{"formula": "hexagonal MgHfSe2", "sg": "P63/mmc", "xc": "r2SCAN+rVV10", "theoretical density [g/cc]": 7.64, "energy above the lowest-energy combination of other phases [meV per atom]": 116, "cohesive energy of the solid [eV/atom]": 4.78}
{"formula": "rhombohedral CaGa2P2", "sg": "R-3m", "xc": "HSE06 hybrid DFT", "smallest vertical energy difference, up to 5 eV, between the electron band and the next band near the conduction band edge in HSE06 [eV]": 0.64}
{"formula": "K8Ni3H12Br2", "sg": "Pm-3m", "xc": "r2SCAN meta-GGA", "formation enthalpy [eV/atom]": -0.54}
{"formula": "orthorhombic Na3Au2InO4", "sg": "I222", "xc": "r2SCAN meta-GGA", "theoretical density [g/cc]": 6.29, "energy above the lowest-energy combination of other phases [meV per atom]": 185, "cohesive energy of the solid [eV/atom]": 3.51}